Calculated properties

Q: What does G0W0@ωB97X-D3(BJ)//ωB97X-D3(BJ) give for gaseous WOCl4(NHMe2) (name: tetrachloro(dimethylamine)oxotungsten) (remark: not checked against measurements)?
A: The negative of the energy of occupied level 19 relative to vacuum, counted from the highest, degenerate levels grouped is 23.8 eV, the negative of the energy of occupied level 20 relative to vacuum, counted from the highest, degenerate levels grouped is 24.7 eV, the negative of the energy of occupied level 21 relative to vacuum, counted from the highest, degenerate levels grouped is 25.3 eV, the negative of the energy of occupied level 22 relative to vacuum, counted from the highest, degenerate levels grouped is 29.3 eV and the negative of the energy of occupied level 23 relative to vacuum, counted from the highest, degenerate levels grouped is 29.4 eV.

Q: What does G0W0@ωB97X-D3(BJ)//ωB97X-D3(BJ) give for gaseous IrCp(CO)(OH2) (name: aqua(carbonyl)(cyclopentadienyl)iridium) (remark: not checked against measurements)?
A: The negative of the energy of occupied level 19 relative to vacuum, counted from the highest, degenerate levels grouped is 27.0 eV, the negative of the energy of occupied level 20 relative to vacuum, counted from the highest, degenerate levels grouped is 32.8 eV and the negative of the energy of occupied level 21 relative to vacuum, counted from the highest, degenerate levels grouped is 33.9 eV.

Task: estimate the G0W0@ωB97X-D3(BJ)//ωB97X-D3(BJ) result for gaseous MoF4Cl (name: chlorotetrafluoromolybdenum) (remark: not checked against measurements).
Answer: negative of the energy of occupied level 19 relative to vacuum, counted from the highest, degenerate levels grouped 26.1 eV, negative of the energy of occupied level 20 relative to vacuum, counted from the highest, degenerate levels grouped 35.7 eV, negative of the energy of occupied level 21 relative to vacuum, counted from the highest, degenerate levels grouped 36.4 eV and negative of the energy of occupied level 22 relative to vacuum, counted from the highest, degenerate levels grouped 37.5 eV

Q: What does G0W0@ωB97X-D3(BJ)//ωB97X-D3(BJ) give for gaseous Hf(MeCp)Me(OMe) (name: methoxo(methyl)(methylcyclopentadienyl)hafnium) (remark: not checked against measurements)?
A: The negative of the energy of occupied level 19 relative to vacuum, counted from the highest, degenerate levels grouped is 21.7 eV, the negative of the energy of occupied level 20 relative to vacuum, counted from the highest, degenerate levels grouped is 22.5 eV, the negative of the energy of occupied level 21 relative to vacuum, counted from the highest, degenerate levels grouped is 23.9 eV, the negative of the energy of occupied level 22 relative to vacuum, counted from the highest, degenerate levels grouped is 27.0 eV, the negative of the energy of occupied level 23 relative to vacuum, counted from the highest, degenerate levels grouped is 29.9 eV and the negative of the energy of occupied level 24 relative to vacuum, counted from the highest, degenerate levels grouped is 39.1 eV.

Task: estimate the G0W0@ωB97X-D3(BJ)//ωB97X-D3(BJ) result for gaseous MoMeF4 (name: tetrafluoro(methyl)molybdenum) (remark: not checked against measurements).
Answer: negative of the energy of occupied level 19 relative to vacuum, counted from the highest, degenerate levels grouped 36.2 eV and negative of the energy of occupied level 20 relative to vacuum, counted from the highest, degenerate levels grouped 37.3 eV

Task: estimate the G0W0@ωB97X-D3(BJ)//ωB97X-D3(BJ) result for gaseous IrCp(py) (name: (cyclopentadienyl)(pyridine)iridium) (remark: not checked against measurements).
Answer: negative of the energy of occupied level 19 relative to vacuum, counted from the highest, degenerate levels grouped 20.0 eV, negative of the energy of occupied level 20 relative to vacuum, counted from the highest, degenerate levels grouped 23.0 eV, negative of the energy of occupied level 21 relative to vacuum, counted from the highest, degenerate levels grouped 25.1 eV, negative of the energy of occupied level 22 relative to vacuum, counted from the highest, degenerate levels grouped 27.4 eV and negative of the energy of occupied level 23 relative to vacuum, counted from the highest, degenerate levels grouped 28.2 eV

Q: What does G0W0@ωB97X-D3(BJ)//ωB97X-D3(BJ) give for gaseous Ti(C5Me5)(OMe)3 (name: trimethoxo(pentamethylcyclopentadienyl)titanium) (remark: not checked against measurements)?
A: The negative of the energy of occupied level 19 relative to vacuum, counted from the highest, degenerate levels grouped is 15.3 eV, the negative of the energy of occupied level 20 relative to vacuum, counted from the highest, degenerate levels grouped is 15.5 eV, the negative of the energy of occupied level 21 relative to vacuum, counted from the highest, degenerate levels grouped is 16.9 eV, the negative of the energy of occupied level 22 relative to vacuum, counted from the highest, degenerate levels grouped is 20.0 eV, the negative of the energy of occupied level 23 relative to vacuum, counted from the highest, degenerate levels grouped is 21.2 eV and the negative of the energy of occupied level 24 relative to vacuum, counted from the highest, degenerate levels grouped is 21.5 eV.

Q: What does G0W0@ωB97X-D3(BJ)//ωB97X-D3(BJ) give for gaseous Mo(MeCp)(CO)2(NO) (name: dicarbonyl(methylcyclopentadienyl)(nitrosyl)molybdenum) (remark: not checked against measurements)?
A: The negative of the energy of occupied level 19 relative to vacuum, counted from the highest, degenerate levels grouped is 22.0 eV, the negative of the energy of occupied level 20 relative to vacuum, counted from the highest, degenerate levels grouped is 23.0 eV, the negative of the energy of occupied level 21 relative to vacuum, counted from the highest, degenerate levels grouped is 24.4 eV, the negative of the energy of occupied level 22 relative to vacuum, counted from the highest, degenerate levels grouped is 27.5 eV, the negative of the energy of occupied level 23 relative to vacuum, counted from the highest, degenerate levels grouped is 34.1 eV and the negative of the energy of occupied level 24 relative to vacuum, counted from the highest, degenerate levels grouped is 35.0 eV.

Task: estimate the G0W0@ωB97X-D3(BJ)//ωB97X-D3(BJ) result for gaseous Ru(CO)3(thf) (name: tricarbonyl(tetrahydrofuran)ruthenium) (remark: not checked against measurements).
Answer: negative of the energy of occupied level 19 relative to vacuum, counted from the highest, degenerate levels grouped 18.0 eV, negative of the energy of occupied level 20 relative to vacuum, counted from the highest, degenerate levels grouped 18.1 eV, negative of the energy of occupied level 21 relative to vacuum, counted from the highest, degenerate levels grouped 18.4 eV, negative of the energy of occupied level 22 relative to vacuum, counted from the highest, degenerate levels grouped 20.8 eV, negative of the energy of occupied level 23 relative to vacuum, counted from the highest, degenerate levels grouped 20.8 eV and negative of the energy of occupied level 24 relative to vacuum, counted from the highest, degenerate levels grouped 24.8 eV

Q: What does G0W0@ωB97X-D3(BJ)//ωB97X-D3(BJ) give for gaseous HfCl3(OCH2CF3) (name: trichloro(2,2,2-trifluoroethoxo)hafnium) (remark: not checked against measurements)?
A: The negative of the energy of occupied level 19 relative to vacuum, counted from the highest, degenerate levels grouped is 25.4 eV, the negative of the energy of occupied level 20 relative to vacuum, counted from the highest, degenerate levels grouped is 32.0 eV, the negative of the energy of occupied level 21 relative to vacuum, counted from the highest, degenerate levels grouped is 38.6 eV and the negative of the energy of occupied level 22 relative to vacuum, counted from the highest, degenerate levels grouped is 41.4 eV.